Computed values

CsCNS (100) (space group Pnma), 7.9 Å film; r2SCAN meta-GGA; calculated VBM–CBM gap: 4.77 eV
VTaC2 (space group R-3m), (11-20) surface, 7.7 Å film; DFT (PBEsol); calculated VBM–CBM gap: 0.00 eV
SnSi5Ge6 (space group Pm); SCAN; calculated VBM–CBM gap: 0.48 eV
Zn2SSe (space group R3m); HSE06@PBE; calculated VBM–CBM gap: 2.60 eV